formula  symmetry  case  functional  off-diagonal share of the phonon thermal conductivity at 300 K from r2SCAN Boltzmann transport with one atomic species assigned a different mass [%]  relative weight of four-phonon processes in the scattering of heat-conducting phonons at 300 K after changing the mass of one atomic species (r2SCAN Boltzmann transport) [%]  phonon MFP at 50% κ_L accumulation at 300 K from the r2SCAN BTE with the atomic mass of one element modified [nm]  lattice thermal conductivity along the a axis at 300 K from the Boltzmann transport equation in r2SCAN with the atomic mass of one element changed [W/m·K]  b-direction κ_ph at 300 K from the Peierls–Boltzmann equation at the r²SCAN level, with one element assigned a different atomic mass [W/m·K]  c-axis lattice thermal conductivity at 300 K from the Boltzmann transport equation in r2SCAN with the atomic mass of one element altered [W/m·K]
La3GaO6  No. 36  temperature: 300, mass of: Ga, mass: 300.0  Boltzmann equation in r2SCAN, with Ga's mass set to 300  11.39  5.3  48.4  3.09  2.34  3.81
Y2O2(O2)  C2/m  temperature: 300, mass of: O, mass: 64.0  Boltzmann equation in r2SCAN, with O's mass set to 64  1.81  6.5  20.3  13.19  11.68  12.37
Y4Zr3O12  No. 2  temperature: 300, grain: 20, mass of: Y, mass: 45.0  Boltzmann equation in r2SCAN, with Y's mass set to 45  9.39  3.6  50.4  6.06  7.50  5.42
Zn2TaN3  No. 36  temperature: 300, mass of: Zn, mass: 24.3  Boltzmann equation in r2SCAN, with Zn's mass set to 24.3  0.61  4.6  210.0  24.54  25.24  27.58
CdGaSbS  No. 31  temperature: 300, mass of: S, mass: 79.0  Boltzmann equation in r2SCAN+rVV10, with S's mass set to 79  0.86  16.3  187.0  9.01  6.64  7.90
Al2SnO4F2  No. 62  temperature: 300, mass of: Sn, mass: 72.6  Boltzmann equation in r2SCAN, with Sn's mass set to 72.6  6.50  3.0  44.2  8.93  10.19  8.89
Sr2Bi2S5  P-3m1  temperature: 300, mass of: S, mass: 79.0  Boltzmann equation in r2SCAN+rVV10, with S's mass set to 79  11.48  9.1  12.7  2.58  2.58  0.74
Y3Au3Sb4  No. 220  temperature: 300, mass of: Au, mass: 63.5  Boltzmann equation in r2SCAN, with Au's mass set to 63.5  11.67  5.8  29.4  1.87  1.87  1.87
ZnSnAsP  No. 24  temperature: 300, mass of: Zn, mass: 24.3  Boltzmann equation in r2SCAN+rVV10, with Zn's mass set to 24.3  0.42  8.1  290.8  18.27  18.95  16.91
half-Heusler ScPtSb  F-43m  temperature: 300, mass of: Sc, mass: 12.0  Boltzmann equation in r2SCAN, with Sc's mass set to 12  0.37  8.3  66.9  15.12  15.12  15.12
Cu2ZnGeTeS3  Cm  temperature: 300, mass of: Te, mass: 32.1  Boltzmann equation in r2SCAN, with Te's mass set to 32.1  2.24  13.0  134.7  6.99  6.29  6.83
Lu2S3  R-3c  temperature: 300, mass of: Lu, mass: 114.8  Boltzmann equation in r2SCAN, with Lu's mass set to 114.8  2.51  5.3  100.2  6.56  6.56  8.13